Simulation summary

When O6Sb2W (tungstibite, P21212) is measured, the density is 6.9 g/cm³ (single crystal). r²SCAN+rVV10 predicts that O₆Sb₂W [P2₁/c] has a density of 7.03 g/cm³, an energy above competing phases of 10 meV/atom and a cohesive energy of 5.32 eV/atom.